Calculated properties

PdGeSe3 (C2/m) by r2SCANh → median energy of the optical transitions 4.330 eV
SnPo (F-43m), (1 1 0)-oriented surface, 7.6 Å film by HSE → electron affinity 3.87 eV
Ni5CuGe2 (Pbam), Al substituting for Ge, 1 in 8 by HSE → substitution energy -0.87 eV
Ag2HgSiOTeSe2 (Cm) by r²SCAN → energy of mixing from Ag2HgSiOTe3 and Ag2HgSiOSe3 in the Cm structure 7.033 meV/atom